Simulation summary

r2SCAN+rVV10 gives an O atom (bonded to 2 Si of the surface; O-surface Si 1.62 to 1.63 Å) of reacted O3 (split into 2 × O (on Si) and O (on Ge and Si)) on Si0.5Ge0.5(100)-(2×1):Cl with one Cl per dimer atom (coverage 0.82 per nm²) (remark: one random arrangement of the alloy; other products may be lower) a z − z(top heavy atom of the adsorbate-free surface) of -1.5 Å.

r2SCAN+rVV10 predicts that a C atom (bonded to 3 C) of intact adsorbed Pt(MeCp)Me3 on bare Si(100) p(2×2) surface with tilted dimers (coverage 0.85 per nm²) (remark: partly dissociated, with a bond stretched by over 18%; at best metastable, as a reacted form is lower) has a z − z(top heavy atom of the adsorbate-free surface) of 3.3 Å.